Task: estimate the r2SCAN + transition-state theory with r2SCAN vibrations result for Al₃Ni [Pnma] (Al excess of 0.2 at.%) (remark: this method missed its lab check on diffusion in compounds; leaves out a mechanism that could be faster; a lower path may exist).
Answer: activation energy for net-transport (not tracer) diffusion of Ni along the b axis at 300 °C 2.40 eV, log10 D_Ni (cm²/s) at 100 °C, ∥ b, net transport, not tracer -34.9, log10 D_Ni (cm²/s) at 300 °C, ∥ b, net transport, not tracer -23.6, log10 D_Ni (cm²/s) at 400 °C, ∥ b, net transport, not tracer -20.5, pre-exponential D0 for net mass transport of Ni along [010], non-tracer 0.003 cm²/s and ΔV* for Ni diffusion ∥ b (net transport, not tracer) 0.37 atomic volumes